Calculated properties

When Ga₄Zn₃ (R3̄, #148) is calculated with r2SCAN, the cell volume per atom is 17 A^3/atom.

When AgBr₂ClHg (P2₁/m, #11) is calculated with r2SCAN+rVV10, the cell volume per atom is 28 A^3/atom.